Simulation summary

With r2SCAN+rVV10 with HSE06 band edges, we obtain for V on Zn's site in Ba2ZnBi2 (space group Ibam) a zero-phonon line (ZPL) for hole capture at q = 0 of 0.28 eV, a lattice reorganization energy λ (h⁺ capture, initial q = 0) of 0.16 eV, a mean phonon energy E_ph for capture of a hole by the 0 charge state of 11 meV, a S (Huang–Rhys, lower bound) for h⁺ capture at q = 0 of 14.9 and a classical hole capture barrier from the configuration coordinate diagram (initial charge 0) of 0.02 eV.
Calculations on the P-vacancy pair (P_Si–V_Ge) in zinc blende Si₀.₅Ge₀.₅ (space group #216) (an ordered alloy) with hybrid DFT (HSE06) (remark: P_Si–v_Ge(-2) can rearrange into a lower defect; shallow levels aren't counted) yield a lowest stable charge state of -2 e.
With r2SCAN with HSE06 band edges, we obtain for an O vacancy in ScVO₄ (scandium vanadium oxide) (space group #63) (site 8f at 0 0.24 0.04) (remark: further charges may be stable) a trap level E_t − E_v (2+/+) of 2.25 eV, a trap depth E_c − E_t (2+/+) of 2.37 eV, a trap level E_t − E_v (+/0) of 3.68 eV and a trap depth E_c − E_t (+/0) of 0.95 eV.
With r2SCAN+rVV10, we obtain for the (3 1 1) surface of V₂O₅ (vanadium oxide) (space group #12) (top layer half a layer of O, then V, half a layer of O and O) an outward relaxation of surface O atoms relative to the slab center of 0.12 angstrom.
Calculations on Mg on Ga's site in In2GaF5 (space group C2/c) with DD-RSH-CAM (remark: further charges may be stable) yield a trap level E_t − E_v (0/-) of 0.98 eV and a trap depth E_c − E_t (0/-) of 2.68 eV.
Calculations on Cu₃MgFe₂O₈ (copper magnesium iron oxide) (space group #166) with DFT (r2SCAN) yield a shortest Fe–O distance of 1.86 angstrom, a shortest Cu–O distance of 1.99 angstrom and a shortest Mg–O distance of 2.05 angstrom.
With r2SCAN+rVV10 with HSE06 band edges, we obtain for Sn-site Sb in Cd₂Sn₂AsP₃ (space group #5) (in the growth that favours it most) an energy of defect formation with the Fermi level at the gap centre of 0.80 eV.
With DFT (r2SCAN), we obtain for the (011̄2) surface of Ti₅Al₂C₃ MAX phase (top layer TiC, then Al) a work function of 4.44 eV.
Calculations on Na-site Mg in Na₃Sn₂ClF₆ (space group #167) (site 6b at 0 0 0) with DD-RSH-CAM yield a trap level E_t − E_v (+/-) of 4.85 eV and a trap depth E_c − E_t (+/-) of 0.99 eV.
Calculations on O-site Cl in HfSnO₄ (hafnium tin oxide) (space group #65) (site 4i at 0 0.31 0) with r2SCAN with HSE06 band edges (remark: further charges may be stable) yield a number of unpaired electrons (q = +1) of 0.00 and a number of unpaired electrons (q = 0) of 1.
With r2SCAN with HSE06 band edges, we obtain for a Zn vacancy in BaZnPF (space group #129) (in the growth that favours it most) (remark: further charges may be stable) an energy of defect formation with the Fermi level at the gap centre of 1.20 eV.
With DFT (r2SCAN), we obtain for a neutral Ag vacancy in chalcopyrite AgGaSe₂ (space group #122) (Ag-rich) a defect formation energy of 0.66 eV.